At the r2SCAN level, rhombohedral GaAlO2 (gallium aluminum oxide) (R-3m) shows a formation enthalpy of -2.41 eV atom⁻¹.
According to r2SCAN+U, Cu6FeSbO8 (C2/m) has a formation enthalpy of -0.98 eV atom⁻¹.